DFT results

Formula	Space group	Method	Result	experiment
Sm3BCN4	Imm2, #44	DFT-r2SCAN	formation energy -1.38 eV per atom	-
TaS2	Pmma, #51	r2SCAN+rVV10	Wulff-averaged surface energy 0.37 J m-2; Wulff shape flatness 1.93; degree of elongation of the equilibrium particle shape 1.95; ΔE_f (5 nm particle) -1.082 eV per atom	-
Cs2NdTbTe4	Pmma, #51	DFT-r2SCAN	shear modulus 16 GPa; E-modulus 41 GPa	-
Zn16PbSn8Si7P32	P-4, #81	r2SCANh	calculated E_g^SOC 1.98 eV; mass density 4.20 g cm⁻³; formation energy ΔE_cp relative to the most competing phases 22 meV/atom	-
InP	P42/mnm, #136	PBEsol, with faces that a learned potential relaxed and DFT didn't	energy of formation of a 5 nm nanocrystal based on surface slabs optimised with an ML potential instead of DFT 0.011 eV per atom	-
OsPt2Sb2As2Te2	Pbca, #61	r2SCAN+rVV10	net spin moment 0.00 Bohr magnetons per atom	-
Cd2C2O3SI4	P1, #1	DFT-r2SCAN	shear modulus 3 GPa; E-modulus 8 GPa	-
Be2SiS2Br4	Fdd2, #43	DFT-r2SCAN	net spin moment 0.00 Bohr magnetons per atom	-
B1 AlN	-	r2SCAN+rVV10	formation energy -1.54 eV per atom	AlN (hexagonal, P63mc): formation enthalpy -1.65 eV/atom (298.15 K)
Ir7As5Te3Se8	R3	r2SCAN+rVV10	net spin moment 0.00 Bohr magnetons per atom	-
OsSi2P4	Cc, #9	DFT-r2SCAN	shear modulus 111 GPa; E-modulus 269 GPa	-
B7AsO12	P213	DFT-HSE06	calculated energy gap 6.73 eV	-